Calculated properties

We ran HISS on a vacancy on the Si site near the SiO$_{2}$-on-4H-SiC(1$\bar{1}$00) interface (distance to interface 1: 5.5 Å, within 4H-SiC, site coordination: 4 C) (remark: one site in one model; the defect moves or rebonds away from this site; the same calculation in HSE06 missed its lab check) and found that its transition level above valence band of 4H-SiC (+2/+1) is 1.45 eV, its transition level above valence band of 4H-SiC (+1/0) is 2.37 eV and its transition level above valence band of 4H-SiC (0/-1) is 2.27 eV.

We ran r²SCAN on an extra Au atom in amorphous Ru70Ta30 (relaxed from the largest voids, mean over sites) (remark: not checked against measurements; a learned potential made the glass) and found that its solution energy (against bulk Au) is 0.57 eV and its solution energy at the easiest hop's saddle (against bulk Au) is 2.53 eV.

We ran binary-encounter-Bethe (BEB) theory on G0W0 levels//ωB97X-D3(BJ) on gaseous AsMe2(NiPr2) (name: (diisopropylamino)dimethylarsine) (remark: not checked against measurements) and found that its electron-impact ionization rate coefficient (Maxwellian electrons, kT = 2 eV) is 1.1e-15 m³/s, its electron-impact ionization rate coefficient (Maxwellian electrons, kT = 3 eV) is 7.5e-15 m³/s, its electron-impact ionization rate coefficient (Maxwellian electrons, kT = 5 eV) is 4.5e-14 m³/s and its electron-impact ionization rate coefficient (Maxwellian electrons, kT = 10 eV) is 2.3e-13 m³/s.

We ran DD-r2SCAN on sodium at the magnesium position adjacent to lithium at the magnesium position ($\mathrm{Na_{Mg}}$–$\mathrm{Li_{Mg}}$) in rock-salt MgO (most stable geometry for each charge state) (remark: the pair may not be bound; not checked against measurements) and found that its lowest principal value of the elastic dipole (positive if it expands the crystal) (charge -2, Fermi level at the valence band top) is 7.8 eV, its middle principal value of the elastic dipole (positive if it expands the crystal) (charge -2, Fermi level at the valence band top) is 8.0 eV and its highest principal value of the elastic dipole (positive if it expands the crystal) (charge -2, Fermi level at the valence band top) is 8.8 eV.

We ran r2SCAN+rVV10 on an O atom (bonded to O and 2 Hf of the surface) of adsorbed atomic O on clean m-HfO$_{2}$($\bar{1}$11) (adsorbate coverage of 0.76 per nm²) and found that its bond length O-O (to the surface) is 1.49 Å, its shortest bond length O-Hf (to the surface) is 2.18 Å, its longest bond length O-Hf (to the surface) is 2.30 Å and its height above the adsorbate-free surface's top heavy atom is 0.3 Å.

We ran r²SCAN on an O atom (neighbours Zn at 1.95 Å (which has 4 O), Zn at 1.97 Å (4 O), Zn at 1.97 Å (4 O), Zn at 2.05 Å (6 O); 3.33 Å from the defect) at interstitial H (charge -1; as H on metal; nearest metals Zn at 1.6 Å, Zn at 1.9 Å, In at 2.2 Å, Zn at 3.0 Å and Zn at 3.1 Å) in amorphous In-Zn-O with In:Zn = 1:3 (remark: such values missed their lab check; a learned potential made the glass; usually not the lowest form at this charge) and found that its quadrupole coupling C_Q of ¹⁷O is -3.09 MHz and its field-gradient asymmetry η is 0.88.

We ran transition-state theory with Eckart tunneling on r2SCAN-D4//ωB97X-D3(BJ) on the gas-phase proton-transfer reaction GeH(OH)$_{3}$ + H$_{2}$O → Ge(OH)$_{4}$ + H$_{2}$ (remark: the same calculation in ωB97M-V missed its lab check on rates) and found that its log10 of the rate constant in cm³ molecule⁻¹ s⁻¹ (100 °C, high-pressure limit) is -32.0, its log10 of the rate constant in cm³ molecule⁻¹ s⁻¹ (200 °C, high-pressure limit) is -28.4, its log10 of the rate constant in cm³ molecule⁻¹ s⁻¹ (300 °C, high-pressure limit) is -26.0 and its log10 of the rate constant in cm³ molecule⁻¹ s⁻¹ (400 °C, high-pressure limit) is -24.2.

When manganese at the magnesium position ($\mathrm{Mn_{Mg}}$) in ordered Mg$_{0.5}$Zn$_{0.5}$Se (P$\bar{4}$m2, tetragonal) (alloy with ordered site occupancies) is calculated with HSE06, the distance from the Mn atom to its nearest neighbour, Se (charge +1) is 2.49 Å and the displacement of the Mn atom from the lattice site (charge +1) is 0.01 Å.